Formula	Symmetry	Case	Functional	Remark	Result
Sr2N	R-3m	(11-20) surface, 7.6 Å film	PBEsol	-	average nearest-neighbor distance ⟨d_NN⟩ 2.357 Å; separation of the film's two opposite outermost atomic planes 5.849 Å; closest atom–atom distance 2.321 Å
MnPSe3 (manganese selenophosphate)	R-3, #148	-	LDA	not the ground state	net magnetic moment μ 0.89 μB per atom